First-principles data

We ran PBEsol+DMFT on 3R-CuAlO2 ((11-20)-plane biaxial strain: -3%) and found that its largest persistent d-electron local moment in the paramagnet is 0.000 μB and its largest unscreened (instantaneous) d-shell local moment is 0.383 μB. We ran PBEsol+DMFT on the La-Rh-Ni-Zn compound LaRhNiZn (space group R3m) and found that its largest persistent d-electron local moment in the paramagnet is 0.087 μB, its largest unscreened (instantaneous) d-shell local moment is 1.113 μB and its mass enhancement factor is 1.204. When Mn3PtP (space group P-4m2) is calculated with PBEsol+DMFT, the largest persistent d-electron local moment in the paramagnet is 3.323 μB and the largest unscreened (instantaneous) d-shell local moment is 3.535 μB. When NiPtAl2 (space group P4/mmm) (-1.6% uniaxial strain along [001]) is calculated with PBEsol+DMFT, the largest persistent d-electron local moment in the paramagnet is 0.071 μB, the largest unscreened (instantaneous) d-shell local moment is 0.946 μB and the mass enhancement factor is 1.127. We ran PBEsol+DMFT on NiPd3Co4 (space group C222) and found that its largest persistent d-electron local moment in the paramagnet is 1.791 μB and its largest unscreened (instantaneous) d-shell local moment is 1.938 μB. We ran PBEsol+DMFT on copper nickel silicide (CuNi2Si) (space group I4/mcm) (at the lattice parameters of PtNi2Si) and found that its largest persistent d-electron local moment in the paramagnet is 0.068 μB, its largest unscreened (instantaneous) d-shell local moment is 0.987 μB and its mass enhancement factor is 1.304. We ran PBEsol+DMFT on MoTaSnSe6 (space group P3m1) and found that its largest persistent d-electron local moment in the paramagnet is 0.372 μB, its largest unscreened (instantaneous) d-shell local moment is 1.912 μB and its mass enhancement factor is 1.111. We ran PBEsol+DMFT on ferroelectric LiNbO3 (space group R3c) (-1.2% uniaxial strain parallel to [0001]) and found that its largest persistent d-electron local moment in the paramagnet is 0.026 μB and its largest unscreened (instantaneous) d-shell local moment is 1.359 μB. When MnFeCo2Ni6 (space group Pm) is calculated with PBEsol+DMFT, the largest persistent d-electron local moment in the paramagnet is 2.954 μB and the largest unscreened (instantaneous) d-shell local moment is 3.283 μB. We ran PBEsol+DMFT on the La-Fe-Co compound LaFeCo2 (space group C2/m) and found that its largest persistent d-electron local moment in the paramagnet is 1.915 μB and its largest unscreened (instantaneous) d-shell local moment is 2.417 μB. When L12 TiPt3 is calculated with PBEsol+DMFT, the largest persistent d-electron local moment in the paramagnet is 0.087 μB, the largest unscreened (instantaneous) d-shell local moment is 1.553 μB and the mass enhancement factor is 1.077. When Ti3Zn2Ga (space group P-3m1) is calculated with PBEsol+DMFT, the largest persistent d-electron local moment in the paramagnet is 0.283 μB, the largest unscreened (instantaneous) d-shell local moment is 1.713 μB and the mass enhancement factor is 1.305. We ran PBEsol+DMFT on calcium manganese fluoride (CaMnF6) (space group R-3m) (at the lattice parameters of SrMnF6) and found that its largest persistent d-electron local moment in the paramagnet is 2.949 μB and its largest unscreened (instantaneous) d-shell local moment is 3.101 μB. When Sr2RuHgO6 (space group C2/m) is calculated with PBEsol+DMFT, the largest persistent d-electron local moment in the paramagnet is 1.669 μB and the largest unscreened (instantaneous) d-shell local moment is 2.229 μB. When Ti2W7 (space group P-3m1) is calculated with PBEsol+DMFT, the largest persistent d-electron local moment in the paramagnet is 0.080 μB, the largest unscreened (instantaneous) d-shell local moment is 1.587 μB and the mass enhancement factor is 1.040. We ran PBEsol+DMFT on CaTiNbIr2 (space group I-4m2) and found that its largest persistent d-electron local moment in the paramagnet is 0.121 μB, its largest unscreened (instantaneous) d-shell local moment is 1.743 μB and its mass enhancement factor is 1.093. We ran PBEsol+DMFT on MnV2 (space group I41/amd) and found that its largest persistent d-electron local moment in the paramagnet is 2.681 μB and its largest unscreened (instantaneous) d-shell local moment is 3.172 μB. We ran PBEsol+DMFT on calcium rhodium antimonide (Ca2Rh3Sb) (space group R-3m) and found that its largest persistent d-electron local moment in the paramagnet is 0.055 μB, its largest unscreened (instantaneous) d-shell local moment is 1.084 μB and its mass enhancement factor is 1.134. We ran PBEsol+DMFT on cobalt nitride (Co3N) (space group P-6m2) and found that its largest persistent d-electron local moment in the paramagnet is 1.201 μB, its largest unscreened (instantaneous) d-shell local moment is 1.752 μB and its mass enhancement factor is 2.354. When the V-Co-Zn-Ga compound V3Co6ZnGa2 (space group Immm) is calculated with PBEsol+DMFT, the largest persistent d-electron local moment in the paramagnet is 0.531 μB, the largest unscreened (instantaneous) d-shell local moment is 1.838 μB and the mass enhancement factor is 1.896. We ran PBEsol+DMFT on cobalt chromium nitride (CoCrN2) (space group P6_3mc) and found that its largest persistent d-electron local moment in the paramagnet is 0.755 μB, its largest unscreened (instantaneous) d-shell local moment is 1.814 μB and its mass enhancement factor is 2.002. When lead scandium ruthenium oxide (PbSc2RuO6) (space group R3) (+2% (0001) biaxial strain, out-of-plane dimension fixed) is calculated with PBEsol+DMFT, the largest persistent d-electron local moment in the paramagnet is 1.742 μB and the largest unscreened (instantaneous) d-shell local moment is 2.086 μB. When TaVB4 (space group Immm) is calculated with PBEsol+DMFT, the largest persistent d-electron local moment in the paramagnet is 0.271 μB, the largest unscreened (instantaneous) d-shell local moment is 1.817 μB and the mass enhancement factor is 1.222. We ran PBEsol+DMFT on YFeOSe2 (space group C2/m) and found that its largest persistent d-electron local moment in the paramagnet is 1.908 μB, its largest unscreened (instantaneous) d-shell local moment is 2.303 μB and its mass enhancement factor is 3.660.